| crystal | space group | system | method | remark | result |
|---|---|---|---|---|---|
| BaRuIn3 | Pm-3m | neutral Ru vacancy, 40-atom cell, from the pure elements | r2SCAN meta-GGA | - | E_f 0.41 eV |
| PdTi | P21/m, no. 11 | (010) facet, film thickness 11.3 Å | DFT (PBEsol) | - | DOS within ~0.2 eV of E_F 1.359 states/eV per atom |
| Sr2Ca2SbBiO | I4mm, no. 107 | (100) facet, film thickness 11.9 Å | vdW-DF3-opt2 | - | computed bandgap 0.00 eV |
| MnBa2B2O6 | C2/m, no. 12 | (100) facet, film thickness 12.5 Å | r2SCAN meta-GGA | not the ground state | surface formation energy 0.79 J/m² |